Ba2TiO4 [P21/c], (001) surface, ending in Ba over O, from the bulk band edges by r²SCAN → electron affinity -0.43 eV
H7N2O5PV [P2_1, No. 4], (10-1) slab, HO-terminated, with N beneath, from the bulk band edges by HSE06 → electron affinity 2.38 eV
CuSb6O8(SO4)2 [P-1], (001) surface, ending in O over O and S, from the bulk band edges by HSE06 → electron affinity 4.76 eV
NaTb(SO4)2·H2O [P3_121, No. 152], (10-10) slab, O-terminated, with 3 O, H (out of OH), a half layer of H, S, NaTbO, S, a half layer of H and OH beneath, from the bulk band edges by HSE06 (remark: 4f levels left out) → electron affinity 0.80 eV
layered perovskite NaO4TiY [Pbcm, No. 57], (211) slab, terminated by O (out of Na2O), with 2 Na (out of Na2O) and 2 O beneath, from the bulk band edges by r²SCAN → electron affinity 3.10 eV
CoSi3P3 [P21], (001) surface, ending in P over SiP, from the bulk band edges by r²SCAN → electron affinity 4.29 eV
HgBeS2 [I-42d], (101) surface, ending in half a plane of S over Hg, from the bulk band edges by r²SCAN → electron affinity 4.71 eV
Mg3O8Ta2 [C2/c, No. 15], (001) slab, terminated by a half layer of Mg, with 2 O beneath, from the bulk band edges by HSE06 → electron affinity 2.13 eV
CdZn2Se3 [Cc], (010) surface, ending in CdZnSe over Se, from the bulk band edges by HSE06 → electron affinity 4.20 eV
cubic K2O3Sn2, (211) slab, terminated by KSn (out of KSnO), with 2 O beneath, from the bulk band edges by r²SCAN → electron affinity 1.89 eV
Cu2CdGeTeSe3 [Cm], (110) surface, ending in half a plane of Cd over Te, from the bulk band edges by r2SCAN+rVV10 → electron affinity 4.46 eV
H14Mg3Yb4 [P-62m, No. 189], (20-21) slab, terminated by H (out of 5 H), with H beneath, from the bulk band edges by r²SCAN → electron affinity 2.04 eV
Ba3CaO6Pd [R-3c, No. 167], (02-21) slab, O-terminated, with BaCa beneath, from the bulk band edges by r²SCAN → electron affinity 2.10 eV
delafossite CuO2Rh, (01-15) slab, terminated by a half layer of Cu, with RhO2 beneath, from the bulk band edges by r²SCAN → electron affinity 3.83 eV
O7P2VZn [P2_1/c, No. 14], (010) slab, Zn-terminated, with V beneath, from the bulk band edges by HSE06 → electron affinity 1.45 eV
Ca6Te5Se [C2/m], (10-1) surface, ending in Ca over Ca4Te5Se, from the bulk band edges by r2SCAN+rVV10 → electron affinity 2.83 eV
ordered Sb2Se2.25S0.75 [P-1, No. 2], (001) slab, terminated by 2 Se, with 2 Sb and 2 Se beneath, from the bulk band edges by r2SCAN+rVV10 → electron affinity 4.20 eV
stannite CoCu2S4Si, (101) slab, terminated by a half layer of Co, with S beneath, from the bulk band edges by HSE06 → electron affinity 4.54 eV
ordered Sn0.5Ge0.5Se [Pmc2_1, No. 26], (110) slab, Se-terminated, with Se and SnGe beneath, from the bulk band edges by HSE06 → electron affinity 4.17 eV
NaO6OsPr2 [P2_1/c, No. 14], (001) slab, terminated by a half layer of Pr, with O beneath, from the bulk band edges by r²SCAN (remark: 4f levels left out) → electron affinity 1.30 eV
GaLaOSe2 [Pca2_1, No. 29], (100) slab, terminated by a half layer of La2Se2, with Se beneath, from the bulk band edges by HSE06 → electron affinity 2.62 eV
Gd3NOSe2 [C2/m, No. 12], (100) slab, Se-terminated, with Gd beneath, from the bulk band edges by HSE06 → electron affinity 4.13 eV
α-monocalcium silicate [C2/c, No. 15], (010) slab, terminated by 2 O, with 2 Si, 4 O, 4 Ca, 4 O, 2 Si, 2 O and Ca4Si2O10 beneath, from the bulk band edges by HSE06 → electron affinity 0.83 eV
monoclinic aluminum orthoniobate [C2/m, No. 12], (001) slab, O-terminated, with AlO beneath, from the bulk band edges by r²SCAN → electron affinity 3.67 eV